DFT results

BaN3Cl (P21/m); HSE06+BSE; median photon energy of the optical transitions: 8.925 eV
KAlSeS (C2); AM05; median photon energy of the optical transitions: 6.614 eV
Al2AsN (Cm); r2SCAN; median photon energy of the optical transitions: 5.457 eV; mixing energy relative to AlN and AlAs in the P63mc structure: 238.6 meV/atom
Cu$_{3}$PS$_{4}$ (No. 121); r2SCAN; median photon energy of the optical transitions: 4.352 eV
LuGaO3 (R-3c); HSE06; median photon energy of the optical transitions: 10.66 eV
Sn11Si (C2); r2SCAN+rVV10; median photon energy of the optical transitions: 1.833 eV
BaYAuTe$_{3}$ (No. 63); r2SCAN; median photon energy of the optical transitions: 3.974 eV
wurtz-stannite Li$_{2}$CdGeO$_{4}$; LAK; median photon energy of the optical transitions: 10.30 eV
Ag3TeSe2SF (Cm); HSE06; median photon energy of the optical transitions: 5.875 eV; mixing energy relative to Ag$_{3}$TeS$_{3}$F and Ag$_{3}$TeSe$_{3}$F in the R3m structure: 1.547 meV/atom
Mg$_{3}$ZnHf$_{4}$N$_{8}$ (No. 5); r2SCAN; median photon energy of the optical transitions: 6.761 eV; mixing energy relative to ZnHfN$_{2}$ and MgHfN$_{2}$ in the I$\bar{4}$2d structure: 0.520 meV/atom
Na$_{2}$TlNbO$_{4}$ (No. 121), neutral $\mathrm{Ne_{i}}$, 32-atom supercell; r2SCAN; median photon energy of the optical transitions: 7.484 eV
AlBiTaNbO$_{8}$ (No. 3); r2SCANh; median photon energy of the optical transitions: 8.005 eV
rock-salt PbSe; PBEsol; median photon energy of the optical transitions: 2.310 eV
LaLuW$_{3}$O$_{12}$ (No. 9); HSE06; median photon energy of the optical transitions: 9.660 eV
BaAl$_{2}$B$_{2}$O$_{7}$ (No. 155); PBEsol; median photon energy of the optical transitions: 11.25 eV
Hg$_{2}$Be$_{3}$Se$_{3}$Te$_{2}$ (No. 8); PBEsol; median photon energy of the optical transitions: 4.222 eV
Sn$_{2}$BiSbSe$_{6}$ (No. 146); r2SCAN+rVV10; median photon energy of the optical transitions: 3.139 eV; mixing energy relative to SnBiSe$_{3}$ and SnSbSe$_{3}$ in the R$\bar{3}$ structure: 0.780 meV/atom
Li5CuO4 (C2/m); mBJ; median photon energy of the optical transitions: 4.902 eV
Mg$_{2}$Al$_{3}$GaGe$_{2}$N$_{8}$ (No. 8); PBEsol; median photon energy of the optical transitions: 7.322 eV; mixing energy relative to MgGa$_{2}$GeN$_{4}$ and MgAl$_{2}$GeN$_{4}$ in the Amm2 structure: 1.018 meV/atom
Lu$_{4}$Te$_{3}$O$_{4}$ (No. 12); r2SCAN (remark: doubtful: the k-mesh, or the interpolation on it, may be too coarse); median photon energy of the optical transitions: 1.371 eV
RaNaAgSiS$_{4}$ (No. 5); PBEsol; median photon energy of the optical transitions: 6.065 eV; mixing energy relative to RaAg$_{2}$SiS$_{4}$ and RaNa$_{2}$SiS$_{4}$ in the I222 structure: -8.425 meV/atom
GaAlInN$_{3}$ (No. 9); PBEsol; median photon energy of the optical transitions: 6.581 eV; mixing energy relative to GaAl$_{2}$N$_{3}$ and GaIn$_{2}$N$_{3}$ in the Cc structure: 13.98 meV/atom
Sr2Ga2TaNbO10 (P-1); DD-RSH-CAM; median photon energy of the optical transitions: 11.67 eV
CsKAs2F8 (C2); B1WC; median photon energy of the optical transitions: 13.25 eV